[HSE06 on r²SCAN+rVV10 geometries] slab model of the tetragonal HfO2 (001) surface (P42/nmc, free-standing, 6 cation layers), indexed on a 3.6 × 3.6 × 5.2 Å cell, with 2 H2O taken up on each face per 25 Å² cell (remark: not checked against measurements; the film left that phase as it relaxed, and what it became depends on the search; sensitive to the arrangement of H): abs. face-to-face vacuum-level offset = 0.83 eV
[PBEsol on r²SCAN+rVV10 geometries] a free-standing (110) film of 2 cation layers cut from tetragonal (P42/nmc) Hf0.5Zr0.5O2, indexed on a 3.6 × 3.6 × 5.2 Å cell, Hf and Zr in alternate planes, with 2 H2O taken up on each face per 26 Å² cell (remark: not checked against measurements; sensitive to the arrangement of H): abs. face-to-face vacuum-level offset = 0.01 eV